r²SCAN predicts that Mg_C-N_C in C (Fd-3m) (trigonal C_3v center, charge q = -1) has a mean distance from N to 3 C neighbours (for the defect's N) of 1.482 Å and a net spin moment of 0 μB.